Computed values

Task: estimate the r2SCAN result for Tl$_{2}$Cd$_{2}$Te$_{3}$ (space group Cmc2$_{1}$).
Answer: magnetization M 0.00 Bohr magnetons per atom

Q: What does r2SCAN give for Co$_{2}$Ni$_{3}$Zn$_{5}$ (space group Cmmm)?
A: The maximum atomic magnetic moment μ$_{max}$ is 1.60 Bohr magnetons, the volume magnetization μ$_{0M}$ is 0.00 T, the absolute spin polarisation at the Fermi level is 0.0 % and the energetic preference for ferromagnetism over the lowest-lying alternative ordering is -9 meV per magnetic atom.